Computed values

r²SCAN+rVV10 run on La-substituted polar orthorhombic ZrO2 with La on 6.25% of cation sites and 1.56% of the O sites vacant to compensate it, (001) film, εxx = εyy = +2%, single SQS cell (Zr30La2O63) finished: average Bader charge per Zr atom = 2.69 e
r²SCAN+rVV10 run on t-ZrO2 (P42/nmc) with 1.56% C on the anion sites and 1.56% compensating O vacancies (per O site), supercell of Zr32CO62, σij = 0 for all components finished: average Bader charge per Zr atom = 2.68 e, average Bader charge per O atom = -1.35 e, average Bader charge per C atom = -1.91 e